DFT results

Within r²SCAN+rVV10, RaUO4 (space group No. 166) is found to have a net magnetic moment of 0.00 μB/atom.
Within r²SCAN, Hf2Tl2S (space group No. 164) is found to have a net magnetic moment of 0.00 μB/atom.
Within r²SCAN+rVV10, Ba2Nb4O7 (space group No. 139) is found to have a net magnetic moment of 0.00 μB/atom.
Bi2O2S (space group No. 58) was studied in r²SCAN+rVV10, where its net magnetic moment equals 0.00 μB/atom.
ZrAu2Hg (space group No. 225) was studied in r²SCAN, where its net magnetic moment equals 0.00 μB/atom.
Within r²SCAN, Mg5Cu3Sb5 (space group No. 156) is found to have a net magnetic moment of 0.00 μB/atom.
CsBaAs (space group No. 129) was studied in r²SCAN+rVV10, where its net magnetic moment equals 0.00 μB/atom.
PrMgGe (space group No. 129) was studied in r²SCAN (remark: 4f moments left out), where its net magnetic moment equals 0.27 μB/atom.
Within r²SCAN+rVV10, AuScS2 (space group No. 194) is found to have a net magnetic moment of 0.00 μB/atom.
ordered Na0.2Li0.8Cl (space group No. 166) was studied in r²SCAN, where its net magnetic moment equals 0.00 μB/atom.
YI3 (space group No. 148) was studied in r²SCAN+D4, where its net magnetic moment equals 0.00 μB/atom.
Ti3In2N2 (space group No. 164) was studied in r²SCAN (remark: the magnetic order is undecided), where its net magnetic moment equals 0.05 μB/atom.